DFT results

formula & case & method & remark & defect charge transition energy (+3/+1) above the valence band edge of orthorhombic HfO2 [eV] \\
\hline
oxygen-vacancy–hydrogen complex near the interface of o-HfO2(100) grown on a-SiO2 & in orthorhombic HfO2, 0.7 Å from interface 1 & HSE06 & one site in one model; the passivant doesn't stay bonded at the defect; the defect moves or rebonds away from this site; its depth differs with its charge; this method missed its lab check & 3.76 \\